Formula, System, Functional, Remark, C_Q(¹⁷O) [MHz]
amorphous In-Zn oxide (In:Zn = 1:1), "O atom (bonded to 3 In; 3.77 Å from the defect) at an O vacancy (charge 0; the missing O was bonded to 2 In and 1 Zn; nearest metals Zn at 1.7 Å, In at 1.7 Å, In at 2.1 Å, In at 3.2 Å and In at 3.4 Å)", HSE06 on r2SCAN geometries, such values missed their lab check; a learned potential made the glass, 5.67